Simulation summary

CuAg4 (C2/c, no. 15), (001) slab, film thickness 6.9 Å by GGA-PBEsol => workfunction 4.66 eV
Sn2S3, Cl substituting for S (2-fold site) in a sheet, 1 in 18 by GGA-PBEsol => workfunction 4.59 eV
Co4WTi5 (P4/mmm, no. 123), (110) slab, film thickness 4.3 Å by r2SCAN+rVV10 => workfunction 4.22 eV
Ir3Sc4 (R-3m, no. 166), (0001) slab, film thickness 14.6 Å by HSE12s => workfunction 2.88 eV
Zr2HfSe3Te3 (Cm, no. 8), two-dimensional crystal, 2-layer slab by mBEEF => workfunction 5.21 eV
MoTaZr2C4 (R3m, no. 160), (11-20) slab, film thickness 4.8 Å by r2SCAN+SOC => workfunction 3.61 eV
RuTi3Zr2N6 (C2/m, no. 12), (010) slab, film thickness 4.6 Å by r²SCAN => workfunction 3.20 eV
WPt3 (P63/mmc), (0001) surface, 9.2 Å film by r²SCAN => workfunction 5.40 eV